the gas-phase reaction [GaMe2(NH2)]2 → 2 GaMe2(NH2) was studied in a collision-limit estimate on ωB97M(2)//PBE0-D3(BJ) (remark: not checked against measurements), where its log10 of an upper bound on the high-pressure rate constant in s⁻¹ (200 °C) equals 0.2, its log10 of an upper bound on the high-pressure rate constant in s⁻¹ (300 °C) equals 3.7 and its log10 of an upper bound on the high-pressure rate constant in s⁻¹ (400 °C) equals 6.2. the gas-phase reaction SiMe3(OiPr) → SiMe2(OiPr) + Me was studied in a collision-limit estimate on ωB97M-V//PBE0-D3(BJ) (remark: not checked against measurements), where its log10 of an upper bound on the high-pressure rate constant in s⁻¹ (200 °C) equals -25.2, its log10 of an upper bound on the high-pressure rate constant in s⁻¹ (300 °C) equals -17.5 and its log10 of an upper bound on the high-pressure rate constant in s⁻¹ (400 °C) equals -12.1. Within a collision-limit estimate on CCSD(T)//PBE0-D3(BJ), the gas-phase reaction BiMe2(OEt) → BiMe2 + OEt (remark: not checked against measurements) is found to have a log10 of an upper bound on the high-pressure rate constant in s⁻¹ (200 °C) of -9.1, a log10 of an upper bound on the high-pressure rate constant in s⁻¹ (300 °C) of -4.1 and a log10 of an upper bound on the high-pressure rate constant in s⁻¹ (400 °C) of -0.6. the gas-phase reaction Ti(SiMe3)Cl3 → TiCl3 + SiMe3 was studied in a collision-limit estimate on ωB97M(2)//PBE0-D3(BJ) (remark: not checked against measurements), where its log10 of an upper bound on the high-pressure rate constant in s⁻¹ (200 °C) equals -2.0, its log10 of an upper bound on the high-pressure rate constant in s⁻¹ (300 °C) equals 1.7 and its log10 of an upper bound on the high-pressure rate constant in s⁻¹ (400 °C) equals 4.3. the gas-phase reaction SeF → Se + F was studied in a collision-limit estimate on CCSD(T)//PBE0-D3(BJ) (remark: not checked against measurements), where its log10 of an upper bound on the high-pressure rate constant in s⁻¹ (200 °C) equals -19.9, its log10 of an upper bound on the high-pressure rate constant in s⁻¹ (300 °C) equals -13.7 and its log10 of an upper bound on the high-pressure rate constant in s⁻¹ (400 °C) equals -9.4. the gas-phase reaction InH3(PH3) → InH3 + PH3 was studied in a collision-limit estimate on PBE0-D3(BJ) (remark: not checked against measurements), where its log10 of an upper bound on the high-pressure rate constant in s⁻¹ (200 °C) equals 11.0, its log10 of an upper bound on the high-pressure rate constant in s⁻¹ (300 °C) equals 11.8 and its log10 of an upper bound on the high-pressure rate constant in s⁻¹ (400 °C) equals 12.3. the gas-phase reaction Ge(dmap)2 → Ge(dmap) + dmap (dmap: 1-dimethylamino-2-propoxo) was studied in a collision-limit estimate on PBE0-D3(BJ) (remark: not checked against measurements), where its log10 of an upper bound on the high-pressure rate constant in s⁻¹ (200 °C) equals -19.5, its log10 of an upper bound on the high-pressure rate constant in s⁻¹ (300 °C) equals -12.3 and its log10 of an upper bound on the high-pressure rate constant in s⁻¹ (400 °C) equals -7.3. the gas-phase reaction CrCl → Cr + Cl was studied in a collision-limit estimate on CCSD(T)//PBE0-D3(BJ) (remark: not checked against measurements; a large T1 diagnostic), where its log10 of an upper bound on the high-pressure rate constant in s⁻¹ (200 °C) equals -26.3, its log10 of an upper bound on the high-pressure rate constant in s⁻¹ (300 °C) equals -19.2 and its log10 of an upper bound on the high-pressure rate constant in s⁻¹ (400 °C) equals -14.2. Within a collision-limit estimate on ωB97M-V//PBE0-D3(BJ), the gas-phase reaction TiEtCl3 → TiEtCl2 + Cl (remark: not checked against measurements) is found to have a log10 of an upper bound on the high-pressure rate constant in s⁻¹ (200 °C) of -26.6, a log10 of an upper bound on the high-pressure rate constant in s⁻¹ (300 °C) of -19.0 and a log10 of an upper bound on the high-pressure rate constant in s⁻¹ (400 °C) of -13.7. Within a collision-limit estimate on ωB97M(2)//PBE0-D3(BJ), the gas-phase reaction SnH2(NHMe2) → SnH2 + HNMe2 (remark: not checked against measurements) is found to have a log10 of an upper bound on the high-pressure rate constant in s⁻¹ (200 °C) of 5.8, a log10 of an upper bound on the high-pressure rate constant in s⁻¹ (300 °C) of 7.8 and a log10 of an upper bound on the high-pressure rate constant in s⁻¹ (400 °C) of 9.2. Within a collision-limit estimate on PBE0-D3(BJ), the gas-phase reaction Al(OiPr)3 → Al(OiPr)2 + OiPr (remark: not checked against measurements) is found to have a log10 of an upper bound on the high-pressure rate constant in s⁻¹ (200 °C) of -29.6, a log10 of an upper bound on the high-pressure rate constant in s⁻¹ (300 °C) of -20.7 and a log10 of an upper bound on the high-pressure rate constant in s⁻¹ (400 °C) of -14.4. Within a collision-limit estimate on r2SCAN-D4//PBE0-D3(BJ), the gas-phase reaction ZrCl3(hmds) → ZrCl3 + hmds (hmds: bis(trimethylsilyl)amido) (remark: not checked against measurements) is found to have a log10 of an upper bound on the high-pressure rate constant in s⁻¹ (200 °C) of -26.7, a log10 of an upper bound on the high-pressure rate constant in s⁻¹ (300 °C) of -18.4 and a log10 of an upper bound on the high-pressure rate constant in s⁻¹ (400 °C) of -12.6. Within a collision-limit estimate on ωB97M(2)//PBE0-D3(BJ), the gas-phase reaction [AlMe2(OAc)]2 → 2 AlMe2(OAc) (remark: not checked against measurements) is found to have a log10 of an upper bound on the high-pressure rate constant in s⁻¹ (200 °C) of 6.7, a log10 of an upper bound on the high-pressure rate constant in s⁻¹ (300 °C) of 8.9 and a log10 of an upper bound on the high-pressure rate constant in s⁻¹ (400 °C) of 10.4. the gas-phase reaction Sr(tfac)2 → Sr(tfac) + tfac (tfac: trifluoroacetylacetonato) was studied in a collision-limit estimate on r2SCAN-D4//PBE0-D3(BJ) (remark: not checked against measurements), where its log10 of an upper bound on the high-pressure rate constant in s⁻¹ (200 °C) equals -35.2, its log10 of an upper bound on the high-pressure rate constant in s⁻¹ (300 °C) equals -25.4 and its log10 of an upper bound on the high-pressure rate constant in s⁻¹ (400 °C) equals -18.6. Within a collision-limit estimate on CCSD(T)//PBE0-D3(BJ), the gas-phase reaction WOF4(NH3) → WOF4 + NH3 (remark: not checked against measurements) is found to have a log10 of an upper bound on the high-pressure rate constant in s⁻¹ (200 °C) of 5.6, a log10 of an upper bound on the high-pressure rate constant in s⁻¹ (300 °C) of 7.6 and a log10 of an upper bound on the high-pressure rate constant in s⁻¹ (400 °C) of 9.0. Within a collision-limit estimate on ωB97M(2)//PBE0-D3(BJ), the gas-phase reaction RuCp(dmpd) → Ru(dmpd) + Cp (dmpd: 2,4-dimethylpentadienyl) (remark: not checked against measurements; far from the other functionals) is found to have a log10 of an upper bound on the high-pressure rate constant in s⁻¹ (200 °C) of -42.1, a log10 of an upper bound on the high-pressure rate constant in s⁻¹ (300 °C) of -31.0 and a log10 of an upper bound on the high-pressure rate constant in s⁻¹ (400 °C) of -23.2.